crystal & system & method & remark & result \\
\hline
α-cristobalite SiO2(101) with 4.9 single silanols per nm² & reaction O-H* + Si(OMe)4 + NH3 → O-Si(OMe)3* + MeOH + NH3 (first ligand exchange), 1.63 nm² cell & RPBE//r2SCAN+rVV10 & r2SCAN+rVV10 missed its lab check on barriers; a lower path may exist & E(TS) − E(adsorbed reactants) 0.87 eV; TS energy relative to isolated reactants 0.61 eV; reverse activation barrier Ea,r with respect to the adsorbed products 0.90 eV; largest energy rise from any state to any later state along the reaction coordinate, including product desorption 0.87 eV \\
OH/H2O-terminated GaN(0001) (3:1 ratio, one ligand on every top Ga) & etch step *Ga + *OH + HCl(g) + H2O(g) → *Ga-Cl + H2O(g) + H2O(g) (HCl turning OH into H2O, with H2O as the proton's relay), surface area of 1.05 nm² per cell & r2SCAN+rVV10 & not checked against measurements; a barrierless path may exist; the polar slab has an unscreened field; the saddle may be that of another motion; the surface is metastable, as it has a lower form & Ea (relative to an intermediate) 0.63 eV; transition state energy with respect to the separated reactants -1.02 eV; backward barrier from an intermediate 0.57 eV \\
Si(001) 2x1 (rest of the surface covered with Cl) & reaction F* + H* → HF(g) (recombinative desorption) at the two atoms of one dimer (Ge-F and Ge-H), in-plane supercell area of 2.36 nm² & r2SCAN+rVV10 & this method missed its lab check on barriers & activation energy 1.75 eV; reverse activation barrier Ea,r with respect to the adsorbed products 0.35 eV \\
amorphous La2Si2O7 & reaction Si-O + HF → Si-F + H-O of one molecule with one Si-O bond, mean over 2 typical bonds & PBE0-D3(BJ) on r2SCAN+rVV10 geometries & barely checked against measurements; a learned potential made the glass; probably about 0.2 eV too low, to judge by coupled cluster on molecules; the search is unsure in glasses with a metal; many such bonds gave no path; the molecule may have easier ways to react; at some sites the attacked bond doesn't fully break; includes the molecule's move from another atom, where it may react more easily & activation energy Ea from the lowest-energy pre-reaction state at the bond 0.94 eV \\
clean GaSb (110) facet & reaction NH3(g) → NH2* + H* (dissociative adsorption; NH2 goes to the Ga atom and H to the Sb atom) at two bonded surface atoms (bare Ga and bare Sb), A = 1.58 nm² per surface cell & RPBE//r2SCAN+rVV10 & r2SCAN+rVV10 missed its lab check on barriers & surface reaction barrier from the adsorbed reactant, E_act 2.01 eV; ETS relative to separated reactants 1.38 eV; activation energy of the reverse reaction 0.58 eV \\
clean Ge(001) 2×1 & reaction NH3(g) → NH2* + H* (dissociative adsorption; NH2 goes to the Ge atom and H to the Sn atom) at neighbouring atoms of two dimers in one row (bare Ge and bare Sn), A = 2.56 nm² per surface cell & RPBE//r2SCAN+rVV10 & r2SCAN+rVV10 missed its lab check on barriers & surface reaction barrier from the adsorbed reactant, E_act 1.55 eV; ETS relative to separated reactants 0.92 eV; activation energy of the reverse reaction 0.67 eV \\
hydroxylated In2O3 (bixbyite) (111), 3.4 bridging OH/nm^2 & reaction O-H* + In(EtCp) → O-In* + EtCpH (first ligand exchange), A = 1.78 nm² per surface cell & HSE06-D3(BJ)//r2SCAN+rVV10 & r2SCAN+rVV10 missed its lab check on barriers; a higher saddle may lie on the way; its electronic state is in doubt & surface reaction barrier from the adsorbed reactant, E_act 1.09 eV; ETS relative to separated reactants -0.33 eV; Eb,rev referenced to the adsorbed products 0.22 eV; overall barrier height, largest energy difference between any state and a later, higher one, counting desorption 1.75 eV \\
β-Si3N4(0001) with 6.0 NH2 and 6.0 NH per nm² & reaction Ga-N-H* + AlMe3 → Ga-N-AlMe2* + CH4 (next cycle's ligand exchange; following N-H* + GaMe3 → N-GaMe2* + CH4 and then N-GaMe2* + NH3 → N-GaMe(NH2)* + CH4 and then N-GaMe(NH2)* + NH3 → N-Ga(NH2)2* + CH4; the grafted Ga is bonded to one N and one NH2 of the surface), 1.50 nm² cell & RPBE//r2SCAN+rVV10 & r2SCAN+rVV10 missed its lab check on barriers & E(TS) − E(adsorbed reactants) 1.41 eV; TS energy relative to isolated reactants 0.52 eV; reverse activation barrier Ea,r with respect to the adsorbed products 1.33 eV \\
pristine Re(0001) surface & reaction H2 → H* + H* (dissociative adsorption), A = 1.05 nm² per surface cell & r2SCAN+rVV10 & this method missed its lab check on barriers & surface reaction barrier from the adsorbed reactant, E_act 0.06 eV; ETS relative to separated reactants -0.53 eV; activation energy of the reverse reaction 1.18 eV \\
H/Si(110) at a coverage of one H on every top-layer Si atom & etch step (*Si)(*SiH)2Si• + PF5(g) → (*Si)(*SiH)2SiF + PF4(g) (the dangling bond taking F from PF5), simulation cell of 1.25 nm² & rev-vdW-DF2//r2SCAN+rVV10 & r2SCAN+rVV10 missed its lab check on barriers; semilocal DFT tends to lower or remove radicals' barriers & E(TS) − E(adsorbed reactants) 0.36 eV; TS energy relative to isolated reactants 0.14 eV; reverse activation barrier with respect to the adsorbed final state 0.78 eV; overall activation barrier including desorption (largest uphill energy difference from any state to a later one) 0.36 eV \\
otherwise uncovered (110) surface of AlSb & reaction PH3(g) + Cl* → PH2* + HCl(g) (exchange with a surface group; the molecule's H atom bonds to the surface group's Cl atom, and the rest of the molecule stays on the surface) at a surface Al atom, neighbouring Sb atom carrying H, lateral cell area 1.61 nm² & rev-vdW-DF2//r2SCAN+rVV10 & not checked against measurements; no saddle was found & surface reaction barrier from the adsorbed reactant, E_act 2.07 eV \\
Ge(001) 2×1 surface without co-adsorbates & reaction B(C2H5)2* → BC2H5* + H* + C2H4(g) (β-hydride elimination; the group's β H atom goes to a surface Ge atom that is three or more bonds from its site) at the two atoms of one dimer (Ge-B(C2H5)2 and Ge-H), A = 2.56 nm² per surface cell & rev-vdW-DF2//r2SCAN+rVV10 & not checked against measurements; a spin crossing wasn't calculated; its electronic state is in doubt; the saddle covers only part of the step & activation barrier 1.78 eV; Eb,rev referenced to the adsorbed products 0.19 eV \\
clean anatase TiO2(001) & etch step CHF3(g) → CF2 (near the surface, with no covalent bond to it) + F (on 1 Ti) + H (on 1 O), with the surface's Ti-O parted (CHF3 breaking its C-F bond), surface area of 1.28 nm² per cell & rev-vdW-DF2//r2SCAN+rVV10 & not checked against measurements; a higher saddle may lie on the way; other bonds change too; the saddle covers only a later part of the step; the surface is metastable, as it has a lower form & forward activation barrier starting from the adsorbed reactant 0.59 eV; transition state energy with respect to the separated reactants 0.21 eV; Ea,overall (largest rise from any state to a later one) 0.59 eV \\
F-covered Co(0001) (1.2 F atoms per nm² on the terrace) & etch step *CoF + *F → CoF2(g) (the Co is an adatom, and takes F from the terrace), surface area of 0.84 nm² per cell & rev-vdW-DF2//r2SCAN+rVV10 & not checked against measurements & ETS − EIS 0.40 eV \\
silicon-rich amorphous SiN:H containing 13 at.% hydrogen (modeled as Si52N56H16) & reaction Si-H + H2 → Si-H + H2 of one molecule with one Si-H bond, for the bond with the lowest-energy transition state found & rev-vdW-DF2 on r2SCAN+rVV10 geometries & barely checked against measurements; the glass is a bond-switching model; probably about 0.2 eV too low, to judge by coupled cluster on molecules & activation energy Ea from the lowest-energy pre-reaction state at the bond 1.95 eV \\
fluorinated α-Al2O3(0001), with 10.2 F per nm² & ligand transfer F* + AlH(CH3)2 → H* + AlF(CH3)2, which hands H to a top Al atom (originally bonded to 2 O and 2 F), 1.37 nm² cell & rev-vdW-DF2//r2SCAN+rVV10 & r2SCAN+rVV10 missed its lab check on barriers; a higher saddle may lie on the way; a lower path may exist; the saddle may be that of another motion; the starting site has a lower form & forward activation barrier starting from the adsorbed reactant 0.21 eV; transition state energy with respect to the separated reactants -1.43 eV; reverse barrier height referenced to the adsorbed products 0.50 eV; maximum energy climb along the path through desorption, from any state to a later one 1.64 eV \\
hydroxylated monoclinic HfO2(-111) with 2.3 terminal and 2.3 bridging OH/nm² & reaction Ni(CO)4 → Ni(CO)3* + CO (neutral ligand's displacement), A = 1.31 nm² per surface cell & ωB97M-V//r2SCAN+rVV10 & not checked against measurements & surface reaction barrier from the adsorbed reactant, E_act 1.22 eV; ETS relative to separated reactants 0.40 eV; Eb,rev referenced to the adsorbed products 0.83 eV; overall barrier height, largest energy difference between any state and a later, higher one, counting desorption 1.22 eV \\
clean (10-10) AlN & reaction AsH3(g) → AsH2* + H* (dissociative adsorption; AsH2 goes to the Al atom and H to the N atom) at two bonded surface atoms (bare Al and bare N), in-plane supercell area of 1.23 nm² & HSE06-D3(BJ)//r2SCAN+rVV10 & r2SCAN+rVV10 missed its lab check on barriers & E(TS) − E(adsorbed reactants) 0.85 eV; TS energy relative to isolated reactants -0.30 eV; activation barrier for the reverse reaction 2.17 eV \\
fivefold site on the (100) surface of ScF3 & ligand transfer F* + AlCl(CH3)2 → Cl* + AlF(CH3)2, which hands Cl to a top Sc atom (originally bonded to 5 F; already with 2 Cl in place of as many F), surface area of 1.62 nm² per cell & ωB97M-V//r2SCAN+rVV10 & r2SCAN+rVV10 missed its lab check on barriers; a lower path may exist; other bonds change too; the barrier may be largely the molecule's release from another site & forward activation barrier starting from the adsorbed reactant 1.65 eV; transition state energy with respect to the separated reactants -0.72 eV; reverse barrier height referenced to the adsorbed products 0.84 eV; maximum energy climb along the path through desorption, from any state to a later one 2.06 eV \\
bare hexagonal La2O3(0001) & etch step *LaBr2 + HBr(g) → *LaBr2-Br + H (on 1 O), where Br is shared with La (HBr splitting its H-Br bond; once the site has reacted with 2 HBr), simulation cell of 1.20 nm² & HSE06-D3(BJ)//r2SCAN+rVV10 & not checked against measurements; a barrierless path may exist; a lower path may exist; the saddle may be that of another motion & E(TS) − E(adsorbed reactants) 0.02 eV; TS energy relative to isolated reactants -0.42 eV; reverse barrier height 2.01 eV \\
clean (110) AlAs & reaction Te(C2H5)2(g) → TeC2H5* + C2H5* (dissociative adsorption; TeC2H5 goes to the As atom and C2H5 to the Al atom) at two bonded surface atoms (bare Al and bare As), in-plane supercell area of 1.36 nm² & rev-vdW-DF2//r2SCAN+rVV10 & r2SCAN+rVV10 missed its lab check on barriers & E(TS) − E(adsorbed reactants) 1.46 eV; TS energy relative to isolated reactants 0.00 eV; activation barrier for the reverse reaction 1.56 eV \\
dimer-reconstructed diamond(100)-(2×1) capped with one H per dimer atom & etch step (*C)2(*CH)CH + HCl(g) → (*C)2CHCl + *CH2 (HCl breaking the C-C dimer bond), simulation cell of 1.01 nm² & r2SCAN+rVV10 & this method missed its lab check on barriers; a higher saddle may lie on the way; the saddle covers only a later part of the step & E(TS) − E(adsorbed reactants) 1.94 eV; TS energy relative to isolated reactants 1.77 eV; overall activation barrier ΔE‡ (largest uphill difference between any state and a subsequent one) 1.94 eV \\
NiCl2(10-14) surface & ligand transfer Cl* + SiI(CH3)3 → I* + SiCl(CH3)3, which hands I to a top Ni atom (originally bonded to 5 Cl), surface area of 1.44 nm² per cell & HSE06-D3(BJ)//r2SCAN+rVV10 & r2SCAN+rVV10 missed its lab check on barriers & forward activation barrier starting from the adsorbed reactant 1.11 eV; transition state energy with respect to the separated reactants 0.28 eV; reverse barrier height referenced to the adsorbed products 0.53 eV \\
non-crystalline Hf2Si2O5N2 & reaction Si-N + HCl → Si-Cl + H-N of one molecule with one Si-N bond, one representative bond, length 1.72 Å, reacting Si center with 2 O and 2 N neighbors, departing N with 3 Si at 109° and 128° relative to the bond & rev-vdW-DF2 on r2SCAN+rVV10 geometries & barely checked against measurements; a learned potential made the glass; other bonds change too; probably about 0.2 eV too low, to judge by coupled cluster on molecules; the search is unsure in glasses with a metal; includes the molecule's move from another atom, where it may react more easily; the attacked bond doesn't fully break & activation energy Ea from the lowest-energy pre-reaction state at the bond 0.17 eV \\
non-crystalline GeS2 & reaction Ge-S + HCl → Ge-Cl + H-S of one molecule with one Ge-S bond, for the bond with the lowest-energy transition state found & r2SCAN on r2SCAN+rVV10 geometries & barely checked against measurements; a learned potential made the glass; probably about 0.2 eV too low, to judge by coupled cluster on molecules; the molecule may have easier ways to react; the attacked bond doesn't fully break & activation energy Ea from the lowest-energy pre-reaction state at the bond 0.05 eV \\
otherwise H-covered Ge(001)-2×1 & reaction Ge2H6(g) → GeH3* + GeH3* (dissociative adsorption; GeH3 goes to the Ge atom and GeH3 to the P atom) at the two atoms of one dimer (bare Ge and bare P), 2.56 nm² cell & RPBE//r2SCAN+rVV10 & r2SCAN+rVV10 missed its lab check on barriers & surface reaction barrier from the adsorbed reactant, E_act 0.75 eV; ETS relative to separated reactants 1.00 eV; activation energy of the reverse reaction 0.93 eV; Ea,overall (largest energy increase from any state to a later one) 1.00 eV \\
clean GaAs (110) facet & reaction H2O(g) → OH* + H* (dissociative adsorption; OH goes to the Ga atom and H to the As atom) at two bonded surface atoms (bare Ga and bare As), A = 1.35 nm² per surface cell & r2SCAN+rVV10 & this method missed its lab check on barriers & surface reaction barrier from the adsorbed reactant, E_act 1.53 eV; ETS relative to separated reactants 0.56 eV; activation energy of the reverse reaction 0.62 eV \\
otherwise H-covered 3C-SiC(001)-2×1 & reaction PH2* → PH* + H* (decomposition of an adsorbed fragment; the group's H moves to a surface Si atom that is bonded to its site) at the two atoms of one dimer (Si-PH2 and bare Si), 1.52 nm² cell & RPBE//r2SCAN+rVV10 & r2SCAN+rVV10 missed its lab check on barriers; the reference surface relaxed to a lower form & activation barrier 1.00 eV; activation energy of the reverse reaction 1.24 eV \\
LiF(100) surface & ligand transfer F* + PCl3 → Cl* + PFCl2, which hands Cl to a top Li atom (originally bonded to 5 F), surface area of 1.18 nm² per cell & HSE06-D3(BJ)//r2SCAN+rVV10 & r2SCAN+rVV10 missed its lab check on barriers; the products lie above the transition state; the saddle covers only part of the step & forward activation barrier starting from the adsorbed reactant 1.53 eV; transition state energy with respect to the separated reactants 0.89 eV \\
H-covered InP(001), 2×2 reconstructed & reaction GaCl3(g) + H* → GaCl2* + HCl(g) (exchange with a surface group; the molecule's Cl atom bonds to the surface group's H atom, and the rest of the molecule stays on the surface) at a surface P atom, one H atom per surface dimer, 1.39 nm² supercell & rev-vdW-DF2//r2SCAN+rVV10 & not checked against measurements; the saddle may be that of another motion & surface reaction barrier from the adsorbed reactant, E_act 1.67 eV; ETS relative to separated reactants -0.01 eV; Eb,rev referenced to the adsorbed products 0.09 eV; overall barrier height, largest energy difference between any state and a later, higher one, counting desorption 1.93 eV \\
non-crystalline TiSi2O6 & reaction Si-O + NH3 → Si-NH2 + H-O of one molecule with one Si-O bond, one bond selected for low product energy, r = 1.61 Å, CN(attacked Si) = 4 O, CN(leaving O) = 1 Si + 1 Ti, angle at the leaving atom 159° & rev-vdW-DF2 on r2SCAN+rVV10 geometries & barely checked against measurements; a learned potential made the glass; other bonds change too; probably about 0.2 eV too low, to judge by coupled cluster on molecules; the search is unsure in glasses with a metal; the highest of 3 saddles & activation energy Ea from the lowest-energy pre-reaction state at the bond 0.77 eV \\
LaF3(0001) surface & ligand transfer F* + AlCl(CH3)2 → CH3* + AlFCl(CH3), which hands CH3 to a top La atom (originally bonded to 9 F; already with 2 CH3 in place of as many F), surface area of 1.33 nm² per cell & r2SCAN+rVV10 & this method missed its lab check on barriers; a higher saddle may lie on the way & forward activation barrier starting from the adsorbed reactant 2.08 eV; transition state energy with respect to the separated reactants 0.20 eV; reverse barrier height referenced to the adsorbed products 1.19 eV \\